DFT results

amorphous SiO2 with 4.1 OH per nm², bis(cyclopentadienyl)ruthenium adsorbed on a full inhibitor layer of bis(dimethylamino)dimethylsilane (bound by SiMe2(NMe2)2 + H* → SiC4H12N* + C2H7N; 2.1 per nm²), 1.45 nm² cell by transition-state theory on rev-vdW-DF2//r2SCAN+rVV10 (remark: not checked against measurements; one patch of a glass that a learned potential made; the slab has a lower form; with estimated vibrations) => Arrhenius Ea for molecular desorption at 250 °C 0.58 eV, common logarithm of k_des in s⁻¹ for the molecularly adsorbed species leaving intact at 150 °C 9.4, common logarithm of k_des in s⁻¹ for the molecularly adsorbed species leaving intact at 250 °C 10.7, common logarithm of k_des in s⁻¹ for the molecularly adsorbed species leaving intact at 350 °C 11.6